Computed values

α-cristobalite SiO2(101) with 4.9 single silanols per nm², band of the bend of OH bonded to Si (mixed with the Si-O stretch of OH bonded to Si; motion of the slab's own bonds; the lower in wavenumber of 2 such; one mode per cell), 1.6 nm² cell; r2SCAN+rVV10 (remark: not checked against measurements); out-of-plane IR intensity per cell 760 km/mol